First-principles data

ordered AgCl0.6Br0.4 (Immm) by DFT-PBE => mean electron mass 0.23 m_e
ordered AlP0.5Sb0.5 (R3m), at 4 GPa by DFT-PBEsol (remark: doubtful: the gap is so narrow that the bands may be inverted) => mean electron mass 0.32 m_e
Zn2Mg2SeTe3 (Fmm2) by DFT (r2SCAN) => mean electron mass 0.16 m_e
GeBiSbTe4 (R-3m), at 2 GPa by r²SCAN+rVV10 => mean electron mass 0.08 m_e
Ge2Si (I-4m2), +2% (110) biaxial strain by GLLB-SC => mean electron mass 0.27 m_e
WTiO5 (Pm), -1% (001) biaxial strain by DFT-PBEsol => mean electron mass 0.68 m_e
GaAl3Cd2S8 (C2), +4.5% (010) biaxial strain by revTPSS => mean electron mass 0.24 m_e
RbCsClI (P4mm) by DFT (r2SCAN) => mean electron mass 0.39 m_e
BeK4PAs (R3m) by DFT-PBE => mean electron mass 0.28 m_e
ScY2AlO6 (P-6m2) by r²SCAN+rVV10 => mean electron mass 0.88 m_e
manganous bromide (C2/m), +1.6% biaxial strain in (001), no Poisson relaxation by MS2 (remark: doubtful) => mean electron mass 1.92 m_e
Al2GaN3 (C222), at 5 GPa by DFT (LDA) => mean electron mass 0.37 m_e
Pt2Ti2GeSi (R3m), +1% (11-20) biaxial strain by PW91 (remark: doubtful) => mean electron mass 0.53 m_e
Sr3NCl3 (Pm-3m) by RPBE+D3 => mean electron mass 0.50 m_e
Mg4CdO5 (I4/mmm), on the lattice of Mg4ZnO5 by PW91 => mean electron mass 0.37 m_e
AlInScN3 (Imm2) by DFT (LDA) => mean electron mass 0.52 m_e